[r²SCAN+rVV10] amorphous Hf34Al31Si29La6 oxynitride with 13% N (remark: a learned potential made the glass): cv (harmonic, 500 K) = 0.506 J g⁻¹ K⁻¹, cv (harmonic, 600 K) = 0.530 J g⁻¹ K⁻¹
[r²SCAN+rVV10] a-Ge–Sb–Se (14 at.% Ge, 53 at.% Sb and 33 at.% Se) (remark: a learned potential made the glass): cv (harmonic, 500 K) = 0.244 J g⁻¹ K⁻¹, cv (harmonic, 600 K) = 0.245 J g⁻¹ K⁻¹